{"formula": "tetragonal CaAuIn3", "sg": "I4mm, tetragonal", "xc": "HSE12+SOC", "density of states within about 0.2 eV of the Fermi level [states/eV per atom]": 0.235}